rVV10 predicts that MnMoNbV in P4_2/mmc (on the lattice of VWMoMn) has a net spin moment of 0.00 μB per atom.